According to ωB97X-D3(BJ), the gas-phase oxidative addition Ni(CO)3 + N2H4 → Ni(NH2)2(CO)3 has a Hirshfeld charge on the Ni in the first reactant of -0.04 e, a N-N distance (reacting bond in the second reactant) of 1.42 Å, a N-N Mayer bond order (reacting bond in the second reactant) of 1.08 and a Hirshfeld charge on the N at the reaction site in the second reactant of -0.23 e.